First-principles data

formula, symmetry, case, theory, computed bandgap [eV]
SnSb2O6, C2/c, -, HSE, 0.6
Cu2 Ni3 Y1, P6/mmm, "(0001) biaxial strain, ε = +0.75%", r²SCAN, 0.0
Al1 Ga3 Sb4, Amm2, -, GGA-PBEsol, 0.2
F1 H2 K2 Na1, Cm, "(001) biaxial strain, ε = +1.2%", r²SCAN, 3.7
IrRh2Si2, C2/m, -, HSE, 0.0
Cu1 Ga2 Li1 Se4, I-42m, -, TM, 0.7
Mo1 Si1 Ta2, Ama2, -, HSE, 0.0
C4 F12 P2, P-1, at 1.5 gigapascals, HSE06+D3(BJ), 5.1